Calculated properties

formula & space group & system & theory & net spin on all the Cr atoms [electrons] & net spin on all the In atoms [electrons] & net spin on all the O atoms [electrons] \\
\hline
bixbyite In2O3 & Ia-3 & Cr on In's site, charge +2, spin 1/2, on the In site with 6 O at a mean 2.19 Å, about C2 symmetry & DD-PBE0 on HSE06 geometries & 1.15 & 0.02 & -0.17 \\